Computed values

compound & system & functional & remark & result \\
\hline
Cl on O's site in amorphous InGaZnO4 of low density (4.75 g/cm³) & at an O site originally bonded to Ga at 1.83 Å, Zn at 2.00 Å, In at 2.06 Å & DD-PBE0 & a learned potential made the glass; not checked against measurements; one site in one model & energy change on filling the oxygen vacancy from ½Cl2 (charge 0 before and +1 after, Fermi level at the conduction band edge, negative if favourable) -1.56 eV; energy change on filling the oxygen vacancy from ½Cl2 (charge +2 before and +1 after, Fermi level at the conduction band edge, negative if favourable) -3.46 eV \\
OH-terminated SiO2(101) (α-cristobalite, single silanols, 4.9 OH nm⁻²) & etch step (*O)3Hf(OH) + HF(g) + H2O(g) → (*O)3HfF + H2O(g) + H2O(g) (HF replacing OH, with H2O as the proton's relay; Hf in place of the reacting Si atom), 1.63 nm² cell & transition-state theory on HSE06-D3(BJ)//r2SCAN+rVV10 & r2SCAN+rVV10 missed its lab check on barriers; a barrierless path may exist; the products lie above the transition state; the saddle may be that of another motion & log10 of the rate constant of crossing the barrier in s⁻¹ (from an intermediate, 25 °C) 3.4; log10 of the rate constant of crossing the barrier in s⁻¹ (from an intermediate, 250 °C) 7.9; log10 of the rate constant of crossing the barrier in s⁻¹ (from an intermediate, 600 °C) 10.3 \\